Computed values

With SCAN, we obtain for Sr4PSbCl2 (space group P2/m, No. 10) a theoretical band gap of 1.24 eV. With PBEsol, we obtain for the (10-10) surface of rubidium iron molybdate (space group P-3, No. 147) (4.9 Å thick film) (remark: not the ground state) a theoretical band gap of 0.31 eV. Calculations on the (11-20) surface of U2PN2 (space group P-3m1, No. 164) (5.6 Å thick film) with LDA yield a theoretical band gap of 0.00 eV. With LDA, we obtain for Mg3VRh4 (space group P4/mmm, No. 123) a theoretical band gap of 0.00 eV.